[DFT-PBE] SiO2, (0001)-cut slab, thickness of about 7 Å, with substitution of the outermost O by Se: mean distance to the nearest neighbour = 1.702 Å, height between the outermost atoms = 8.508 Å, distance from a replaced site to the nearest atom of the rest of the film = 2.080 Å
[DFT-PBEsol] Sc2YN3 (I4/mmm), (110) surface plane, d_slab = 9.3 Å: mean distance to the nearest neighbour = 2.209 Å, distance between the film's outermost nuclei = 7.130 Å, shortest distance between two atoms = 2.148 Å
[DFT-PBE] Pt2Rh, (0001)-cut slab, thickness ≈ 14 Å, indexed as {111} in the underlying cubic cell, Au substituted for the outermost Pt: mean distance to the nearest neighbour = 2.746 Å, height between the outermost atoms = 11.52 Å, distance from a replaced site to the nearest atom of the rest of the film = 2.882 Å
[rev-vdW-DF2] CdI2-type FeCl2, freestanding sheet, 2 ML: mean distance to the nearest neighbour = 2.449 Å, height between the outermost atoms = 8.703 Å, mean spacing of the layers = 5.879 Å